DFT results

crystal, symmetry, case, method, result
Ru5Co3Al8, Pmmm, -, PBE, electronic DOS in a window of about ±0.4 eV centered on the Fermi energy 0.597 states/eV per atom
RuIr2NbO8, Imm2, -, LDA, electronic DOS in a window of about ±0.4 eV centered on the Fermi energy 0.401 states/eV per atom
FeTaSe4, P-6m2, "spin-polarized, FM", r²SCAN+rVV10, electronic DOS in a window of about ±0.4 eV centered on the Fermi energy 0.529 states/eV per atom; electron spin polarization in an energy window around E_F -8.87 %; maximum atom-resolved spin moment 2.473 μ_B
Ti3Mo3Co7, R3m, biaxially strained by -1.5% in the (11-20) plane, LDA, electronic DOS in a window of about ±0.4 eV centered on the Fermi energy 1.347 states/eV per atom